[GFN1-xTB (tight binding)] ordered GaP0.75As0.25 (P-4m2): lowest optical-branch frequency at the BZ center (negative for an imaginary mode) = 65.72 cm^-1
[PET-OMat-S+D3(BJ) (machine-learned potential)] Al4N3P (P-6m2): V/N = 17.4 Å3/atom
[PET-OMat-S (machine-learned potential)] Cd3ZnS4 (P-43m), -0.5% biaxial strain in the (001) plane: elastic strain energy = 0.224 meV per atom, average in-plane normal stress (+ tensile, − compressive) = -0.296 GPa
[PBEsol] monoclinic InGaO3 (C2/m), +1.5% biaxial strain in the (001) plane: lattice parameter a = 13.20 angstrom, unit-cell parameter b = 3.281 angstrom, unit-cell parameter c = 5.966 angstrom, ρ = 6.115 g/cm3, mean distance to the closest neighbouring atom = 1.909 angstrom, smallest first-neighbour distance of oxygen = 1.832 angstrom
[PBEsol] Co6AsP (C2), -0.5% biaxial strain in the (010) plane: V/N = 10.8 Å3/atom
[PBEsol] Cd6SSe5 (P3m1): lattice parameter a = 4.271 angstrom, unit-cell parameter c = 20.92 angstrom, ρ = 5.534 g/cm3, mean distance to the closest neighbouring atom = 2.603 angstrom
[LDA] LiPdGa2 (P4/mmm), P4/mmm order with 33% unlike pairs (remark: doubtful: it includes the strain energy of another functional's geometry): energy difference ΔE with respect to the Fm-3m ordered configuration = 70.06 meV per atom
[PET-OMat-S (machine-learned potential)] In3AlP2As2 (Pm): formation energy per atom = -0.28 eV per atom
[PBE] Fe5Co4Pd (P4/mmm), +2% biaxial strain in the (001) plane: out-of-plane strain normal to (001) = -2.719 %
[PBEsol] rutile TiO2 (P42/mnm): lowest optical-branch frequency at the BZ center (negative for an imaginary mode) = 65.77 cm^-1
[LDA] B2 CoFe, at 1.5 GPa: DOS within ~0.2 eV of EF = 0.935 states/eV per atom, mean Fermi velocity ⟨vF⟩ = 3.111 10⁵ m/s, spin polarization around the Fermi energy = -65.84 %, largest local spin magnetic moment μ_spin = 2.522 μB [expt.: CoFe (ordered CsCl type, Pm-3m) at ambient pressure: ordered moment 3.05 μB (for Fe, approximate)]
[PBE] Cs2Au2Br5F (Fmm2): V/N = 35.7 Å3/atom
[PBE+D3(BJ)] epsilon-InSe (P-6m2), -1% biaxial strain in the (0001) plane: elastic strain energy = 1.747 meV per atom, average in-plane normal stress (+ tensile, − compressive) = -0.804 GPa
[rSCAN] Al6PAs5 (Pm): electron effective mass m* = 0.31 m₀
[PBE] ScBi2FeO6 (R3): hole effective mass (harmonic mean over directions) = 3.344 m₀, largest local spin magnetic moment μ_spin = 3.951 μB
[PBEsol] Fe2PtCo (Cmmm): formation energy per atom = -0.05 eV per atom